1. Li2BaSiTe4 (space group I-42m), (100) surface, 3.7 Å film: SOGGA (remark: doubtful: it includes the strain energy of another functional's geometry) surface energy 0.36 J/m2